Formula & Space group & Case & Theory & Remark & Result \\
\hline
stannite Cu2MnSnSe4 & I-42m & - & PBE & - & E$_f$ -0.33 eV atom⁻¹ \\
orthorhombic InGa$_2$P$_3$ & Imm2 & under 2 GPa pressure & PBEsol & - & lattice parameter a 3.904 angstrom; cell parameter along the b axis 11.74 angstrom; lattice constant c 5.551 angstrom; theoretical density 4.533 g/cm3; nearest-neighbor distance averaged over all atoms 2.362 angstrom; smallest first-neighbour distance of gallium 2.334 angstrom \\
orthorhombic Hf$_2$AlTiC$_4$ & Pmmm & uniaxial strain ∥ [100]: +0.5% & BLYP & - & average DOS within approximately ±0.2 eV of the Fermi level 0.331 states/eV per atom \\
orthorhombic Mo$_2$S$_3$Te & Imm2 & (010) plane strained biaxially by +1.5% & PBE+D3(BJ) & - & electron band mass 0.59 m_0 \\
trigonal TaWMoP$_3$ & P3m1 & - & PBE & - & average DOS within approximately ±0.2 eV of the Fermi level 0.449 states/eV per atom \\
monoclinic BiSb$_5$Te$_9$ & Cm & - & PBE+D3(BJ) & - & cell volume per atom 31.8 Å^3/atom \\
cubic Li$_7$AgO$_4$ & P-43m & - & MACE-MPA-0 (machine-learned potential) & - & E$_f$ -1.59 eV atom⁻¹ \\
tetragonal Ba$_2$TiRuO$_6$ & P4/mmm & (001) plane strained biaxially by -0.5% & LDA & doubtful & largest local magnetic moment (spin contribution) 0.000 μ_B \\